According to transition-state theory on ωB97M(2)//PBE0-D3(BJ), the gas-phase reaction B(OtBu)3 + NH3 → B(NH2)(OtBu)2 + tBuOH (remark: not checked against measurements; the barrier from the reactants' complex may be much higher) has a log10 of the rate per molecule in s⁻¹ under 100 Pa of the co-reactant (200 °C) of -11.1, a log10 of the rate per molecule in s⁻¹ under 100 Pa of the co-reactant (300 °C) of -8.8 and a log10 of the rate per molecule in s⁻¹ under 100 Pa of the co-reactant (400 °C) of -7.1.
At the r2SCAN+rVV10 level, Pca2₁ ZrO2 with 3.12% Sr on cation sites, compensated by vacancies on 1.56% of O sites (coherent with the (001) plane of the polar phase at -2% biaxial strain, in its own most stable orientation, one SQS supercell (Zr31SrO63)) (remark: not checked against measurements) shows an energy relative to the polar Pca21 film of -23.6 meV per formula unit.
At the scalar-relativistic r2SCAN level, an isolated pair of neutral B and P atoms (lowest electronic state found, the interaction energy over the bare nuclei's repulsion) (remark: not checked against measurements) shows a screening function (0.7 Å apart) of 0.0532, a screening function (0.8 Å apart) of 0.0396, a screening function (0.9 Å apart) of 0.0289, a screening function (1 Å apart) of 0.0197, a screening function (1.1 Å apart) of 0.0120 and a screening function (1.2 Å apart) of 0.00599.
At the r2SCAN+rVV10 level, one HCl molecule in amorphous SiOCN with 11% H (modelled as Si40O40N18C10H14) (at one cell's lowest site, centred 2.7 Å from the nearest atom of the undisturbed glass, closest contact H to O 1.74 Å, at rest) (remark: the glass is a bond-switching model; for the intact gas, which may also react with the glass) shows a harmonic wavenumber of the guest with the glass held still (highest mode) of 2410 cm-1, a harmonic wavenumber of the guest with the glass held still (2nd highest mode) of 610 cm-1, a harmonic wavenumber of the guest with the glass held still (3rd highest mode) of 530 cm-1, a harmonic wavenumber of the guest with the glass held still (4th highest mode) of 110 cm-1, a harmonic wavenumber of the guest with the glass held still (5th highest mode) of 60 cm-1 and a harmonic wavenumber of the guest with the glass held still (6th highest mode) of 40 cm-1.
According to transition-state theory on ωB97M-V//r2SCAN+rVV10, (cyclopentadienyl)tris(dimethylamido)hafnium adsorbed on a full inhibitor layer of ethanol (bound by EtOH + OH* → C2H5O* + H2O; 5.9 per nm²) on amorphous HfO2 with 6.7 OH per nm² (1.19 nm² cell, gas at 10 Pa) (remark: not checked against measurements; one patch of a glass that a learned potential made; with estimated vibrations) has a log10 of the equilibrium fractional coverage by the intact molecule, ignoring reactions (250 °C) of -7.5.
According to LAK on r2SCAN geometries, an O atom (neighbours Zn at 1.95 Å (which has 4 O), Zn at 2.01 Å (4 O), Zn at 2.08 Å (4 O), Ga at 2.10 Å (4 O); 2.51 Å from the defect) at an O vacancy (charge +1; the missing O was bonded to 2 In, 1 Ga and 1 Zn; nearest metals Ga at 1.8 Å, In at 2.3 Å, In at 2.4 Å, Zn at 2.5 Å and Ga at 3.2 Å) in amorphous In-Ga-Zn oxide (In:Ga:Zn = 2:1:3) (remark: not checked against measurements; a learned potential made the glass; it may ionize in a larger cell; this form is never the stable one in HSE06) has an isotropic ¹⁷O hyperfine coupling of -58.5 MHz, a principal ¹⁷O hyperfine value (smallest in size) of -52.2 MHz, a principal ¹⁷O hyperfine value (middle in size) of -52.3 MHz and a principal ¹⁷O hyperfine value (largest in size) of -71.0 MHz.
According to B2GP-PLYP-D3(BJ)//ωB97X-D3(BJ), the BHBr⁻ + H dissociation channel of electron attachment to an isolated BH2Br molecule (remark: not checked against measurements) has a thermochemical threshold energy at 0 K of 3.61 eV.
According to PBE0-D3(BJ), gaseous Sb(NMe2) (remark: a ground state's spin is unsure) has an energy of the broken-symmetry singlet relative to the triplet of 11.1 kJ/mol.
According to DFT-PBEsol, polar orthorhombic (Pca21) ZrO2 with In on 3.12% of the cation sites and Ta on 3.12% of the cation sites (all stresses relaxed to zero, one SQS model Zr30InTaO64, homogeneous (not domain-wall) switching with polar and spacer layers swapped) (remark: not checked against measurements) has an energy of the reversed state relative to the start, with the dopants left in place of -0.4 meV per formula unit and a spontaneous polarization (half the charge switched along c) of 54.2 μC/cm².
According to CCSD(T)//ωB97X-D3(BJ), the gas-phase electron-impact dissociative ionization e + CF2I2 → CF2I⁺ + I + 2e has a thermochemical threshold energy at 0 K of 10.05 eV.
According to r2SCAN+rVV10, the reaction Si-N + H2S → Si-SH + H-N of one molecule with one Si-N bond in a-SiCN:H with 39 at.% H (modeled as Si36N22C28H54) (one representative bond, length 1.75 Å, reacting Si center with 1 N and 3 C neighbors, departing N with 3 Si at 119° and 143° relative to the bond) (remark: the glass is a bond-switching model) has a zero-point correction to the energy of the molecule beside the bond before it reacts (relative to the free gas and the empty glass) of 0.07 eV, a zero-point correction to the transition-state energy (relative to the free gas and the empty glass) of 0.00 eV and a zero-point correction to the reaction energy (from the free gas and the empty glass) of 0.14 eV.
At the transition-state theory on HSE06-D3(BJ)//r2SCAN+rVV10 level, the etch step (*O)3SiF + CH2F2(g) → (*O)2SiF2 + *OCH2F (CH2F2 breaking the Si-O back bond) on α-cristobalite SiO2(101) with 4.9 single silanols per nm² (1.63 nm² cell) (remark: r2SCAN+rVV10 missed its lab check on barriers) shows a log10 of the rate of crossing the barrier in s⁻¹ (from the gas at 1 Torr, per free site, 25 °C) of -42.5, a log10 of the rate of crossing the barrier in s⁻¹ (from the gas at 1 Torr, per free site, 250 °C) of -23.6, a log10 of the rate of crossing the barrier in s⁻¹ (from the gas at 1 Torr, per free site, 600 °C) of -13.3, a log10 of the rate constant of crossing the barrier in s⁻¹ (from the adsorbed state, 25 °C) of -37.3, a log10 of the rate constant of crossing the barrier in s⁻¹ (from the adsorbed state, 250 °C) of -16.3 and a log10 of the rate constant of crossing the barrier in s⁻¹ (from the adsorbed state, 600 °C) of -5.1.
At the DFT-r2SCAN level, a Zn atom (bonded to 4 O; 3.46 Å from the defect) at an O vacancy holding one H (charge -1; as H on metal; the missing O was bonded to 3 In and 1 Ga; nearest metals In at 1.6 Å, In at 1.8 Å, In at 2.2 Å, Zn at 3.5 Å and Ga at 3.6 Å) in amorphous form of InGaZnO4 (remark: not checked against measurements; a learned potential made the glass; metals trap two of the electrons, and in HSE06 such forms are almost never as stable as charge +1; without the cell's charged background, about 0.2 eV higher per unit of positive charge; with the core hole its sign may differ) shows an initial-state Zn 1s binding-energy shift (relative to its element's mean in the defect-free film) of 0.09 eV and an initial-state Zn 1s binding-energy shift (relative to the same atom without the defect) of 0.08 eV.
According to ωB97M-V without VV10//ωB97X-D3(BJ), gaseous La(iPr-fmd) (name: (N,N'-diisopropylformamidinato)lanthanum) (remark: not checked against measurements; a ground state's spin is unsure) has a mean static electronic polarizability of 45.6 Å³.
According to HSE06 + Boltzmann transport with a constant mean free path, ZrNi4P2 in P42/mnm (r2SCAN structure) (remark: the same calculation in r2SCAN missed its lab check) has an ordinary weak-field Hall coefficient at 295 K (negative if electron-like) (field along a) of 0.884 ×10⁻¹⁰ m³/C, an ordinary weak-field Hall coefficient at 295 K (negative if electron-like) (field along c) of 2.34 ×10⁻¹⁰ m³/C and an ordinary weak-field Hall coefficient at 295 K (negative if electron-like) (averaged over directions) of 1.37 ×10⁻¹⁰ m³/C.
According to ωB97M-V//PBE0-D3(BJ), the gas-phase reaction Ru(EtCp)Et(CO)2 → Ru(EtCp)H(CO)2 + C2H4 (remark: not checked against measurements) has an activation enthalpy at 298 K (one step) of 197.0 kJ/mol, a Gibbs energy of activation at 298 K and 1 bar (one step) of 196 kJ/mol, a Gibbs energy of activation at 500 K and 1 bar (one step) of 196 kJ/mol and a Gibbs energy of activation at 700 K and 1 bar (one step) of 195 kJ/mol.
At the transition-state theory on rev-vdW-DF2//r2SCAN+rVV10 level, the reaction Hf(OiPr)4 → Hf(OiPr)3* + OiPr* (Hf(OiPr)4 = tetraisopropoxohafnium) at a full inhibitor layer of acetylacetone (enol) (bound by Hacac → C5H7O2* + ½ H2; 2.7 per nm²), less one molecule per cell, on bare W(110) surface (supercell area 1.48 nm², p_gas = 10 Pa) (remark: not checked against measurements; a higher saddle may lie on the way; from a constrained structure, not a true saddle; the product can fall back, so it assumes a further step that takes 1 s; with estimated vibrations) shows a log10 of the net rate per site in s⁻¹, ignoring competing reactions (150 °C) of -6.0, a log10 of the net rate per site in s⁻¹, ignoring competing reactions (250 °C) of -8.5 and a log10 of the net rate per site in s⁻¹, ignoring competing reactions (350 °C) of -10.1.
According to RPBE//rev-vdW-DF2, the reaction AlCpCl* → Al(Cp)* + Cl* on Al-terminated θ-CuAl2(001) (remark: this method puts whole depositions too far uphill) has a reaction energy (each species adsorbed separately) of -0.02 eV.
According to ωB97M-V//ωB97X-D3(BJ), the gas-phase electron-impact dissociative ionization WCl5(NH2) + e⁻ → NH2⁺ + WCl5 + 2e⁻ (remark: not checked against measurements) has a thermochemical threshold energy at 0 K of 13.20 eV.
According to rev-vdW-DF2, the reaction Si2H6* + F* → SiH3SiH2* + HF* on Si-terminated hexagonal MoSi2(10-11) (remark: this method missed its lab check) has an activation barrier from the separately adsorbed reactants of 1.59 eV.
According to r2SCAN+rVV10, an M-phase (P21/c) Hf0.5Zr0.5O2 (111) film with 5 layers of metal ions and vacuum on both sides (ordered in alternate Hf and Zr planes, both in-plane lattice constants strained by -3%, zero adsorbate coverage) (remark: not checked against measurements) has an effective coordination number in cation layer 1 (counted from the face with the higher vacuum level) of 5.5, an effective coordination number in cation layer 2 (counted from the face with the higher vacuum level) of 6.5, an effective coordination number in cation layer 3 (counted from the face with the higher vacuum level) of 6.5, an effective coordination number in cation layer 4 (counted from the face with the higher vacuum level) of 6.5 and an effective coordination number in cation layer 5 (counted from the face with the higher vacuum level) of 5.5.
According to rev-vdW-DF2, MoO2(HBr)(NH)Br adsorbed on the Mo/N-terminated (001) surface of β-Mo2N (remark: some starts fell apart, so it may be short-lived) has a Mo-N bond length within the adsorbate of 1.99 Å, a N-H bond length within the adsorbate of 1.02 Å and a longest Mo-O bond length within the adsorbate of 1.92 Å.
According to r2SCAN-D4//ωB97X-D3(BJ), the gas-phase electron-impact dissociative ionization Hf(SiH3)4 + e⁻ → SiH3⁺ + Hf(SiH3)3 + 2e⁻ (remark: not checked against measurements) has a thermochemical threshold energy at 0 K of 10.82 eV.
At the ωB97M-V//ωB97X-D3(BJ) level, gaseous GaH(OH)2 (name: hydridodihydroxogallium) shows a change in the cation's energy on relaxing from the neutral's geometry of -0.82 eV.